formula, system, method, remark, "Ta 4f7/2 core ionization energy (relative to the vacuum level of the surface with no adsorbate, calibrated using one experimental peak) [eV]"
bare Ge(100) in the p(2×2) buckled-dimer reconstruction, "Ta atom (in C8H24N4Ta; bonded to 4 N, and to Ge of the surface) of the adsorbed product of the step Ta(NMe2)5 → Ta(NMe2)4* + NMe2*, surface concentration Γ = 0.78 nm⁻²", HSE06 ΔSCF on r2SCAN+rVV10 geometries, "its lab check passed, but had no case like this; its calibration, in a metal, may not carry over; the product may have lower forms; less sure, as electrons probably drifted into a level that the hole pulls down; less sure for a transition metal in a compound", 29.49